Relaxed structures from a DFT study of N on C's site at the 90° Shockley partial in C (Fd-3m)

They can include metastable forms and reference structures, such as a clean host or a free molecule. Learned potentials proposed many of the starting structures, and made any amorphous part.

The defect in the dipole's cell (C575N, charge -1), relaxed in r2SCAN:
576
Lattice="12.3639 -12.4029 0.0097 13.8274 12.4029 -0.0127 0 0 10.0687" pbc="T T T"
C 12.927 -10.569 0.017
C 14.337 -10.035 0.018
C 9.91 -8.528 0.012
C 14.278 -8.491 0.014
C 11.361 -7.994 0.013
C 15.701 -7.957 0.01
C 6.917 -6.474 0.011
C 11.338 -6.442 0.011
C 15.689 -6.43 0.01
C 8.391 -5.934 0.004
C 12.797 -5.925 0.012
C 17.13 -5.921 0.003
C 12.816 -4.38 0.012
C 17.147 -4.401 0.009
C 5.401 -3.853 0.004
C 14.281 -3.872 0.012
C 18.592 -3.909 0.014
C 9.894 -3.846 0.008
C 18.633 -2.374 0.028
C 9.957 -2.29 0.011
C 14.346 -2.33 0.014
C 2.363 -1.816 0.016
C 11.473 -1.791 0.012
C 15.809 -1.831 0.013
C 15.927 -0.283 0.015
C 2.2 -0.247 0.034
C 11.622 -0.244 0.022
C 0.714 0.264 0.017
C 4.981 0.318 0.047
C 13.104 0.26 0.012
C 13.247 1.806 0.011
C 22.373 1.753 0.003
C 4.834 1.895 0.008
C 8.996 1.931 0.02
C 19.252 2.193 0.017
C 14.736 2.313 0.009
C 23.81 2.326 0.003
C 10.428 2.378 0.009
C 19.262 3.793 0.008
C 10.485 3.903 0.006
C 14.813 3.858 0.007
C 20.753 4.335 0.002
C 11.932 4.396 0.004
C 16.3 4.36 0.006
C 11.955 5.927 0.002
C 16.318 5.917 0.003
C 7.638 5.955 -0.004
C 9.08 6.443 0.007
C 13.401 6.44 0.001
C 17.789 6.436 0.003
C 9.077 7.953 0.015
C 13.385 7.981 -0.002
C 17.769 8.004 -0.002
C 10.505 8.466 -0.007
C 14.824 8.504 -0.002
C 14.76 10.051 -0.002
C 11.862 10.543 -0.011
C 20.075 -1.923 0.092
C 8.773 0.448 0.177
C 20.38 -0.458 0.374
C 7.272 0.459 0.844
C 21.893 -0.443 1.079
C 6.945 1.947 1.14
C 7.66 -3.818 1.235
C 7.672 -2.235 1.206
C 22.117 -1.939 1.25
C 18.064 -0.325 1.239
C 24.75 0.243 1.248
C 8.325 2.478 1.25
C 5.481 4.464 1.232
C 12.595 10.033 1.249
C 10.752 -10.59 1.269
C 12.177 -10.052 1.273
C 12.108 -8.506 1.271
C 16.425 -8.466 1.263
C 9.146 -8.033 1.269
C 13.544 -7.981 1.271
C 9.127 -6.456 1.266
C 13.524 -6.439 1.27
C 17.842 -6.433 1.255
C 6.178 -5.947 1.269
C 10.6 -5.929 1.27
C 14.97 -5.922 1.269
C 19.284 -5.948 1.263
C 6.169 -4.353 1.26
C 10.615 -4.368 1.27
C 14.99 -4.389 1.269
C 19.29 -4.447 1.272
C 20.723 -3.963 1.304
C 12.099 -3.862 1.272
C 16.441 -3.89 1.268
C 20.718 -2.467 1.332
C 16.497 -2.355 1.269
C 3.132 -2.323 1.275
C 12.165 -2.315 1.274
C 17.948 -1.878 1.275
C 4.591 -1.763 1.284
C 13.652 -1.808 1.273
C 9.261 -1.742 1.253
C 13.775 -0.262 1.275
C 4.438 -0.199 1.344
C 9.512 -0.19 1.315
C 15.252 0.241 1.268
C 2.895 0.292 1.305
C 10.968 0.282 1.288
C 19.893 1.68 1.32
C 11.098 1.832 1.273
C 15.431 1.784 1.268
C 2.715 1.856 1.27
C 21.536 2.209 1.263
C 12.561 2.33 1.271
C 16.964 2.271 1.264
C 4.101 2.406 1.261
C 17.026 3.829 1.264
C 21.49 3.807 1.258
C 12.634 3.872 1.265
C 8.345 3.964 1.258
C 18.526 4.325 1.27
C 9.784 4.428 1.262
C 14.101 4.379 1.264
C 9.8 5.939 1.264
C 14.125 5.924 1.261
C 18.532 5.914 1.262
C 11.238 6.441 1.26
C 15.587 6.438 1.261
C 11.226 7.967 1.257
C 15.567 7.992 1.258
C 12.652 8.492 1.255
C 17.022 8.524 1.258
C 14.007 10.566 1.254
C 13.862 12.137 1.256
C 19.533 0.147 1.435
C 7.369 -0.158 2.319
C 22.498 0.194 2.433
C 6.205 2.473 2.437
C 12.928 -10.569 2.531
C 14.338 -10.034 2.535
C 9.905 -8.533 2.526
C 14.277 -8.493 2.53
C 11.359 -7.998 2.528
C 15.701 -7.965 2.526
C 6.917 -6.473 2.527
C 11.337 -6.444 2.528
C 15.687 -6.439 2.526
C 8.39 -5.93 2.521
C 12.797 -5.926 2.528
C 17.123 -5.934 2.52
C 12.817 -4.381 2.529
C 17.137 -4.424 2.526
C 8.394 -4.344 2.513
C 18.575 -3.958 2.526
C 14.283 -3.872 2.528
C 5.433 -3.824 2.524
C 9.889 -3.839 2.528
C 18.593 -2.474 2.537
C 22.827 -2.404 2.518
C 9.94 -2.28 2.534
C 14.349 -2.331 2.529
C 5.391 -2.223 2.516
C 2.355 -1.818 2.529
C 11.466 -1.787 2.538
C 15.813 -1.833 2.527
C 7.019 -1.7 2.453
C 15.931 -0.285 2.519
C 24.043 -0.295 2.477
C 2.193 -0.247 2.539
C 17.393 0.185 2.489
C 0.717 0.263 2.522
C 13.104 0.261 2.543
C 17.65 1.733 2.542
C 13.249 1.806 2.531
C 22.339 1.754 2.497
C 4.809 1.944 2.527
C 8.964 1.88 2.519
C 14.74 2.313 2.527
C 23.799 2.316 2.508
C 10.414 2.355 2.527
C 19.26 3.803 2.546
C 10.477 3.892 2.522
C 14.815 3.858 2.524
C 6.202 3.97 2.473
C 20.754 4.338 2.523
C 11.929 4.389 2.522
C 16.303 4.36 2.522
C 7.631 4.459 2.509
C 11.953 5.923 2.519
C 16.321 5.921 2.519
C 7.638 5.959 2.518
C 9.083 6.439 2.526
C 13.4 6.437 2.518
C 17.797 6.442 2.519
C 9.079 7.944 2.536
C 13.384 7.979 2.515
C 17.779 8.021 2.515
C 10.502 8.469 2.518
C 14.821 8.502 2.515
C 14.757 10.049 2.512
C 11.854 10.546 2.502
C 19.977 -1.946 2.629
C 11.614 -0.243 2.555
C 8.82 0.318 2.556
C 19.247 2.222 2.572
C 5.031 0.446 2.699
C 19.649 -0.462 2.909
C 6.52 0.455 3.378
C 18.141 -0.449 3.624
C 21.954 -0.321 3.725
C 6.849 1.935 3.672
C 10.742 -10.593 3.781
C 12.172 -10.055 3.787
C 12.105 -8.508 3.788
C 16.423 -8.461 3.79
C 9.157 -8.015 3.786
C 13.542 -7.983 3.788
C 9.134 -6.449 3.782
C 13.523 -6.441 3.787
C 17.844 -6.434 3.776
C 6.178 -5.947 3.786
C 10.604 -5.925 3.785
C 14.968 -5.926 3.786
C 19.285 -5.944 3.787
C 6.169 -4.356 3.78
C 10.619 -4.368 3.785
C 14.988 -4.394 3.787
C 19.292 -4.442 3.794
C 20.729 -3.959 3.807
C 12.103 -3.861 3.787
C 16.436 -3.9 3.785
C 7.656 -3.819 3.771
C 20.719 -2.455 3.832
C 16.489 -2.375 3.787
C 3.122 -2.333 3.781
C 12.172 -2.315 3.79
C 7.665 -2.232 3.754
C 17.925 -1.929 3.773
C 22.096 -1.895 3.768
C 4.559 -1.764 3.78
C 13.662 -1.807 3.789
C 9.222 -1.742 3.813
C 13.796 -0.262 3.793
C 4.289 -0.192 3.841
C 15.282 0.242 3.783
C 24.738 0.243 3.751
C 2.844 0.286 3.807
C 10.918 0.289 3.824
C 20.125 1.715 3.841
C 11.089 1.832 3.792
C 15.437 1.786 3.787
C 2.709 1.86 3.787
C 12.561 2.328 3.787
C 16.958 2.281 3.786
C 21.583 2.283 3.785
C 4.101 2.421 3.788
C 8.29 2.397 3.761
C 17.024 3.835 3.784
C 21.523 3.84 3.779
C 8.328 3.927 3.768
C 12.634 3.871 3.783
C 18.523 4.34 3.79
C 9.775 4.409 3.778
C 14.102 4.377 3.781
C 5.484 4.459 3.753
C 9.795 5.926 3.78
C 14.125 5.922 3.778
C 18.531 5.919 3.781
C 11.236 6.434 3.776
C 15.586 6.435 3.778
C 11.226 7.96 3.772
C 15.566 7.988 3.774
C 12.651 8.491 3.771
C 17.018 8.519 3.773
C 12.595 10.035 3.765
C 14.008 10.566 3.768
C 13.863 12.136 3.759
C 9.366 -0.194 3.862
C 20.497 0.167 3.945
C 6.428 -0.177 4.832
C 12.925 -10.569 5.05
C 9.91 -8.528 5.046
C 14.278 -8.491 5.048
C 11.361 -7.995 5.047
C 15.701 -7.957 5.045
C 6.919 -6.471 5.046
C 11.339 -6.442 5.045
C 15.689 -6.431 5.045
C 8.392 -5.933 5.039
C 12.798 -5.924 5.046
C 17.13 -5.923 5.039
C 8.399 -4.353 5.029
C 12.819 -4.379 5.047
C 17.148 -4.403 5.045
C 5.402 -3.853 5.039
C 14.286 -3.87 5.046
C 9.895 -3.845 5.043
C 22.831 -2.418 5.027
C 5.343 -2.294 5.029
C 9.957 -2.29 5.046
C 14.356 -2.327 5.047
C 2.362 -1.816 5.05
C 11.475 -1.79 5.047
C 15.829 -1.83 5.042
C 6.796 -1.726 4.964
C 15.993 -0.288 5.017
C 24.09 -0.288 5.01
C 17.538 0.192 4.996
C 22.642 0.186 4.974
C 0.711 0.264 5.049
C 13.113 0.26 5.047
C 17.693 1.732 5.021
C 13.252 1.805 5.046
C 22.37 1.752 5.035
C 4.834 1.895 5.043
C 14.743 2.311 5.044
C 23.808 2.324 5.036
C 10.428 2.378 5.044
C 6.207 2.453 4.969
C 19.266 3.804 5.046
C 10.485 3.903 5.04
C 14.816 3.856 5.042
C 6.197 3.96 5.003
C 20.755 4.341 5.038
C 7.63 4.449 5.025
C 11.932 4.396 5.039
C 16.303 4.357 5.042
C 11.955 5.927 5.037
C 16.32 5.916 5.039
C 7.638 5.954 5.032
C 9.083 6.435 5.038
C 13.401 6.44 5.035
C 17.79 6.436 5.038
C 9.08 7.938 5.046
C 13.385 7.981 5.032
C 17.769 8.004 5.033
C 10.505 8.463 5.026
C 14.823 8.504 5.032
C 14.76 10.051 5.031
C 11.859 10.543 5.018
C 14.337 -10.036 5.052
C 18.594 -3.918 5.054
C 18.636 -2.392 5.061
C 20.081 -1.939 5.121
C 2.198 -0.247 5.067
C 11.626 -0.244 5.058
C 4.981 0.317 5.082
C 8.996 1.932 5.055
C 19.259 2.22 5.061
C 8.773 0.448 5.211
C 20.383 -0.452 5.348
C 7.272 0.459 5.879
C 21.908 -0.445 6.14
C 7.673 -2.235 6.24
C 6.945 1.947 6.175
C 10.753 -10.589 6.302
C 12.177 -10.052 6.306
C 12.108 -8.505 6.305
C 16.425 -8.465 6.298
C 9.147 -8.033 6.304
C 13.545 -7.98 6.305
C 9.128 -6.455 6.3
C 13.526 -6.437 6.304
C 17.842 -6.431 6.292
C 6.179 -5.946 6.304
C 10.601 -5.929 6.304
C 14.972 -5.92 6.303
C 19.283 -5.944 6.303
C 6.169 -4.353 6.295
C 10.617 -4.368 6.304
C 14.995 -4.385 6.304
C 19.292 -4.44 6.313
C 20.731 -3.976 6.324
C 12.102 -3.86 6.306
C 16.448 -3.883 6.304
C 7.661 -3.818 6.27
C 20.736 -2.501 6.346
C 3.132 -2.323 6.309
C 12.17 -2.314 6.308
C 16.513 -2.345 6.305
C 17.97 -1.861 6.314
C 22.122 -1.941 6.284
C 4.59 -1.763 6.318
C 13.662 -1.807 6.305
C 9.261 -1.741 6.287
C 13.797 -0.263 6.3
C 18.124 -0.317 6.308
C 9.513 -0.19 6.349
C 15.297 0.242 6.289
C 24.75 0.244 6.279
C 2.894 0.293 6.339
C 10.97 0.282 6.322
C 19.913 1.683 6.348
C 11.099 1.832 6.307
C 15.448 1.781 6.298
C 2.714 1.857 6.304
C 21.537 2.205 6.3
C 12.563 2.329 6.304
C 16.979 2.263 6.303
C 4.101 2.406 6.295
C 8.325 2.478 6.285
C 17.033 3.825 6.301
C 21.494 3.807 6.294
C 12.635 3.872 6.299
C 8.345 3.964 6.293
C 18.529 4.328 6.308
C 9.785 4.428 6.297
C 14.102 4.378 6.298
C 5.481 4.465 6.267
C 9.801 5.938 6.299
C 14.126 5.923 6.295
C 18.533 5.915 6.298
C 11.238 6.442 6.295
C 15.587 6.438 6.295
C 11.226 7.967 6.291
C 15.567 7.992 6.293
C 12.651 8.493 6.289
C 17.022 8.524 6.293
C 12.594 10.034 6.283
C 14.006 10.566 6.287
C 13.86 12.138 6.286
C 4.438 -0.199 6.378
C 19.594 0.145 6.447
C 7.369 -0.158 7.353
C 8.394 -4.344 7.547
C 7.019 -1.7 7.487
C 24.059 -0.289 7.519
C 22.542 0.193 7.48
C 22.35 1.751 7.533
C 23.802 2.318 7.543
C 6.205 2.474 7.471
C 6.202 3.971 7.508
C 7.631 4.461 7.544
C 13.383 7.98 7.549
C 17.779 8.021 7.55
C 14.821 8.502 7.549
C 14.756 10.049 7.546
C 11.858 10.548 7.538
C 12.928 -10.568 7.566
C 14.338 -10.033 7.569
C 9.908 -8.532 7.561
C 14.278 -8.491 7.564
C 11.361 -7.996 7.562
C 15.702 -7.963 7.561
C 6.918 -6.474 7.562
C 11.338 -6.443 7.562
C 15.689 -6.434 7.561
C 8.39 -5.93 7.556
C 12.798 -5.925 7.563
C 17.127 -5.926 7.555
C 12.819 -4.38 7.563
C 17.144 -4.409 7.563
C 14.285 -3.869 7.563
C 18.58 -3.921 7.572
C 5.433 -3.823 7.558
C 9.889 -3.839 7.562
C 18.621 -2.408 7.579
C 22.831 -2.402 7.554
C 9.941 -2.279 7.568
C 14.354 -2.328 7.562
C 5.391 -2.222 7.55
C 20.046 -1.926 7.616
C 2.354 -1.818 7.563
C 11.468 -1.787 7.57
C 15.822 -1.827 7.562
C 15.947 -0.28 7.555
C 2.192 -0.246 7.572
C 11.618 -0.243 7.584
C 17.427 0.182 7.589
C 0.716 0.264 7.556
C 8.82 0.318 7.59
C 13.112 0.261 7.571
C 17.668 1.727 7.594
C 13.253 1.806 7.562
C 4.809 1.944 7.561
C 8.964 1.881 7.553
C 19.257 2.21 7.607
C 14.744 2.311 7.558
C 10.414 2.355 7.561
C 19.263 3.798 7.581
C 10.477 3.893 7.557
C 14.817 3.857 7.556
C 20.755 4.335 7.558
C 11.929 4.39 7.556
C 16.304 4.359 7.557
C 11.953 5.924 7.553
C 16.322 5.92 7.553
C 7.639 5.962 7.554
C 9.083 6.442 7.562
C 13.4 6.438 7.553
C 17.797 6.443 7.554
C 9.082 7.946 7.569
C 10.504 8.471 7.553
C 20.07 -0.482 7.676
C 5.03 0.447 7.733
C 6.52 0.455 8.412
C 6.849 1.936 8.706
C 10.747 -10.592 8.817
C 12.174 -10.054 8.823
C 12.107 -8.507 8.822
C 16.424 -8.46 8.824
C 9.157 -8.017 8.82
C 13.543 -7.981 8.823
C 9.134 -6.45 8.816
C 13.524 -6.44 8.822
C 17.845 -6.429 8.81
C 6.177 -5.949 8.82
C 10.604 -5.925 8.819
C 14.969 -5.923 8.82
C 19.286 -5.936 8.82
C 6.169 -4.357 8.814
C 10.619 -4.368 8.819
C 14.989 -4.391 8.822
C 19.294 -4.427 8.828
C 12.102 -3.861 8.821
C 16.438 -3.892 8.821
C 20.731 -3.943 8.842
C 7.656 -3.82 8.805
C 16.491 -2.367 8.826
C 3.122 -2.332 8.816
C 12.172 -2.315 8.823
C 7.665 -2.232 8.788
C 17.927 -1.864 8.832
C 22.109 -1.887 8.809
C 4.559 -1.764 8.814
C 13.66 -1.807 8.821
C 9.222 -1.742 8.846
N 17.962 -0.406 8.832
C 13.79 -0.261 8.823
C 21.993 -0.311 8.781
C 15.267 0.244 8.819
C 24.75 0.244 8.792
C 2.844 0.287 8.841
C 11.089 1.832 8.825
C 15.431 1.788 8.821
C 2.709 1.86 8.821
C 12.561 2.328 8.819
C 16.954 2.284 8.821
C 21.585 2.275 8.817
C 4.101 2.422 8.822
C 8.29 2.398 8.794
C 17.023 3.836 8.819
C 21.524 3.834 8.813
C 8.328 3.928 8.802
C 12.634 3.871 8.816
C 18.523 4.335 8.823
C 9.775 4.411 8.813
C 14.102 4.377 8.814
C 5.485 4.462 8.787
C 9.794 5.93 8.816
C 14.125 5.922 8.812
C 18.531 5.917 8.815
C 11.236 6.435 8.811
C 15.586 6.436 8.811
C 11.226 7.961 8.807
C 15.566 7.989 8.808
C 12.652 8.492 8.806
C 17.018 8.519 8.807
C 12.596 10.036 8.801
C 14.01 10.567 8.804
C 13.868 12.138 8.798
C 20.73 -2.436 8.861
C 4.289 -0.192 8.875
C 9.367 -0.194 8.895
C 20.515 0.152 8.902
C 10.919 0.289 8.856
C 20.13 1.689 8.854
C 6.428 -0.177 9.866
C 6.796 -1.726 9.998
C 17.414 0.176 10.041
C 22.655 0.191 10.021
C 6.207 2.454 10.003
C 6.198 3.961 10.036
C 8.398 -4.354 10.063
C 22.832 -2.418 10.063
C 5.343 -2.294 10.063
C 24.1 -0.287 10.053
C 17.663 1.724 10.055
C 7.631 4.45 10.057
